| Formula | Case | Method | Remark | Result |
|---|---|---|---|---|
| a-InGaZnO4 (low density, 5.24 g/cc) | metal with the most spin at an O vacancy holding one H (charge 0; with one electron trapped on metals) | HSE06 on r²SCAN geometries | not checked against measurements; a learned potential made the glass; this method's Ga and In couplings were 30 to 70% too small in two measured radicals; the isotropic part lacks core polarization; such forms are almost never the stable ones; some sites may ionize in a larger cell; some sites aren't minima in HSE06; some sites have a separate and much higher structure than the next lower charge's | ⟨A_iso(⁶⁹Ga)⟩ over 12 sites where that is Ga 1872 MHz; lowest isotropic ⁶⁹Ga hyperfine coupling constant among 12 sites where that is Ga 911 MHz; A_iso(⁶⁹Ga), maximum over 12 sites where that is Ga 4183 MHz; A_iso of ⁶⁹Ga, 1σ scatter over 12 sites where that is Ga 1043 MHz |
| amorphous 1:3:2 indium-gallium-zinc oxide | Ga atom (neighbours O at 1.86, 1.88 and 2.01 Å; nearest metal Zn at 2.61 Å; 2.84 Å from the defect) with the most spin in its sphere at an O vacancy holding one H (charge 0; as H on metal; the missing O was bonded to 1 In and 2 Ga; nearest metals Ga at 1.7 Å, In at 2.2 Å, Ga at 2.8 Å, Ga at 2.8 Å and Ga at 3.3 Å) | HSE06 on r²SCAN geometries | not checked against measurements; a learned potential made the glass; this method's Ga and In couplings were 30 to 70% too small in two measured radicals; the isotropic part lacks core polarization; this form is never the stable one in HSE06 | isotropic hyperfine parameter for ⁶⁹Ga 3573 MHz; principal value of A(⁶⁹Ga) with the smallest magnitude 3496 MHz; ⁶⁹Ga HFC tensor principal value of intermediate magnitude 3496 MHz; largest-magnitude principal component of the gallium-69 hyperfine interaction 3728 MHz |